Computed values

Formula & Symmetry & System & Method & Remark & Result \\
\hline
CaZnPb & P63mc & at 0.5 GPa & HSE06 & - & lowest ω_opt(Γ) (< 0 if imaginary) 67.67 cm^-1 \\
VTi3C2N2 & P4/mmm & - & HSE06 & - & DOS near EF (about ±0.2 eV) 0.339 states/eV per atom \\
GdSiO & C2/m & under uniaxial strain of +2% in the [11-20] direction, other dimensions fixed & r2SCAN & - & magnetic moment per atom 0.00 μB/atom \\
ordered AgInSe0.5S1.5 & C2 & (001) plane strained biaxially by +0.5% & LDA & doubtful: the gap is so narrow that the bands may be crossed or inverted & calculated electronic band gap 0.03 eV \\
ordered GaTe0.5S0.5 & R3m & - & LDA & without LO-TO splitting & top zone-centre optical mode 201 cm^-1 \\
ordered CdAlSi0.5Ge0.5N3 & P1 & - & PBEsol & - & ⟨ε∞⟩ 5.624; directionally averaged long-wavelength refractive index 2.372 \\
ordered Mg0.25Hg0.5Zn0.25Se & R3m & uniaxially strained by +1.6% along [0001] & PBEsol & without LO-TO splitting & top zone-centre optical mode 286 cm^-1 \\
Sr2ZnAsBi & P21/m & - & HSE06 & - & calculated electronic band gap 0.66 eV \\
Ti4Nb3 & R-3m & - & PET-OMAD-S (machine-learned potential) & doubtful: it relaxed to a cell whose proportions differ from the given one's by over 8% & formation energy from the elements 0.06 eV atom⁻¹ \\
PdCuZn2 & P4/mmm & - & HSE06 & - & mean atomic volume 13.7 A^3/atom \\
LaTiAs & P4/nmm & - & PET-MAD-S 1.6 (machine-learned potential) & - & elastic constant C44 35.78 GPa; Poisson's ratio from the Hill-averaged bulk and shear moduli 0.275; longitudinal wave speed cL in a polycrystal 4.037 km/s; aggregate shear-wave velocity VS 2.249 km/s; Debye temperature derived from elastic moduli 263.1 K \\
RuPtGaAl & F-43m & - & vdW-DF & - & DOS near EF (about ±0.2 eV) 0.452 states/eV per atom; mean Fermi velocity ⟨vF⟩ 3.994 10⁵ m/s \\